Simulation summary

| Crystal | Symmetry | Case | Method | Remark | Result | experiment |
|---|---|---|---|---|---|---|
| orthorhombic InAl2PAs2 | Imm2 | - | HSE06@PBE | - | theoretical band-gap energy 2.02 eV | - |
| hcp Ni | P63/mmc | - | r2SCAN | doubtful | mean Fermi velocity ⟨vF⟩ 2.593 10⁵ m/s | - |
| GeBiSbSe4 | I-4m2 | - | rev-vdW-DF2 | - | formation energy per atom -0.18 eV atom⁻¹ | - |
| trigonal Mo4S5Se3 | P3m1 | - | HSE06@PBE | - | theoretical min. direct gap 1.202 eV | - |
| trigonal MgZn2Te3 | P3m1 | - | MACE-MPA-0 (machine-learned potential) | - | average volume per atom 31.4 Å^3/atom | - |
| rhombohedral Li2TiWO6 | R3 | -2.4% uniaxial strain along [0001] | PBE | - | theoretical min. direct gap 2.951 eV | - |
| CdZn3S4 | P3m1 | +0.75% biaxial strain in the (10-10) plane | PBE | - | lowest zone-center optical phonon frequency (negative if imaginary) 43.18 1/cm; ε∞ (isotropic average) 5.989 | - |
| Nb2AlC MAX phase | P63/mmc | at 12 GPa | PBE | - | lowest zone-center optical phonon frequency (negative if imaginary) 90.96 1/cm | - |
| monoclinic WTa5Cr2N8 | C2/m | - | MACE-MPA-0 (machine-learned potential) | - | shear modulus (VRH average) 157.5 GPa; VRH Young's modulus 411.5 GPa; Poisson's ratio (Voigt–Reuss–Hill average) 0.306; aggregate compressional wave velocity VP 6.530 km/s; aggregate shear-wave velocity VS 3.452 km/s; Debye temperature (elastic) 529.0 K | - |
| CuAu-ordered InGaP2 | P-4m2 | - | SCAN | - | theoretical min. direct gap 1.375 eV | Ga0.5In0.5P (alloy, F-43m): band gap = 1.9 eV (298 K, direct, random alloy (disordered Ga/In)) |
| cubic RbKTiCl6 | F-43m | -0.5% uniaxial strain along [001] | GW (G0W0@PBEsol) | - | theoretical min. direct gap 4.702 eV | - |
| tetragonal CeAl4 | I4/mmm | - | PBEsol | without LO-TO splitting | highest-frequency Γ mode without LO–TO splitting 406 1/cm | - |